r2SCAN predicts that MgZnO2 [P3m1] (P3m1 order with 12% unlike pairs) (remark: doubtful: it includes the strain energy of another functional's geometry) has a relative energy taking the P3m1 atomic ordering with 38% unlike-species pairs as zero of 2.863 meV per atom. LDA predicts that ordered Cd0.5Hg0.5Te [P3m1] (ordering with P3m1 symmetry, 25% of pairs unlike) (remark: doubtful: it includes the strain energy of another functional's geometry) has a relative energy taking the P3m1 atomic ordering with 38% unlike-species pairs as zero of -0.573 meV per atom. r2SCAN gives HfSSe [P-3m1] (ordering with P-3m1 symmetry, 12% of pairs unlike) (remark: doubtful: it includes the strain energy of another functional's geometry) a relative energy taking the P3m1 atomic ordering with 38% unlike-species pairs as zero of 2.474 meV per atom. PBE+D3 gives MgZnSe2 [P3m1] (P3m1 order with 12% unlike pairs) (remark: doubtful: it includes the strain energy of another functional's geometry) a relative energy taking the P3m1 atomic ordering with 38% unlike-species pairs as zero of -3.830 meV per atom.